Simulation summary

PBEsol predicts that a neutral K vacancy in K2TaNbO6 (space group Fm-3m) (40-atom cell, from the pure elements) has a defect formation energy of 4.43 eV. LAK gives the h-MgO(11-20) surface (space group P6_3/mmc) (8.7 Å film) a calculated bandgap energy of 3.57 eV. In the lab, bulk MgO (rock salt, Fm-3m) shows a band gap of 7.7 eV. r2SCAN predicts that Mo substituting for Ti in HfZrTi2N4 (space group P-1) (1 in 8) has a density of states within about 0.4 eV of the Fermi energy of 0.375 states/eV per atom. PET-MAD-S 1.6 (machine-learned potential) gives BaSrF4 (space group Pmn2_1) a G_VRH of 23.16 GPa, an E_Hill of 61.53 GPa, a Poisson's ratio νH in the Hill approximation of 0.329, a speed of sound (longitudinal, polycrystalline) of 4.223 km/s, a transverse sound velocity vt of the polycrystalline aggregate of 2.134 km/s and a Debye temperature from elastic wave velocities of 280.5 K. PBEsol gives the MgGeO3(100) surface (space group C2/m) (6.2 Å film) a mean distance to the closest neighbouring atom of 1.819 angstrom, a slab thickness d between the centres of the outermost atoms of 6.046 angstrom and a separation of the closest pair of atoms of 1.752 angstrom. vdW-DF-cx gives a (110)-oriented slab of AgCl (about 10 Å thick) an ionization potential of 5.37 eV. PBE+D3(BJ) predicts that the point defect Te(S)^{×} (site 3 of 6) in TaW3S6Te2 (space group P3m1) (36-atom cell) has an average outward breathing displacement of the defect's nearest neighbours of 0.115 angstrom and a largest displacement magnitude among host-lattice atoms of 0.156 angstrom. r2SCAN gives InGaSSe (space group P6_3mc) a directionally averaged hole effective mass (harmonic mean) of 0.333 m_0. PBEsol predicts that the Ni2GeSi(010) surface (space group P2_1/m) (5.1 Å film) has a workfunction of 4.62 eV. rev-vdW-DF2 predicts that Hf2SSe2Te (space group Pm) (remark: doubtful: it includes the strain energy of another functional's geometry) has a formation energy of -1.34 eV per atom. PBE predicts that HfGeO4 (space group P2/c) has a Debye temperature from elastic wave velocities of 397.7 K. PBE predicts that zinc-blende SnC (space group F-43m) has an average volume per atom of 16.4 A^3/atom.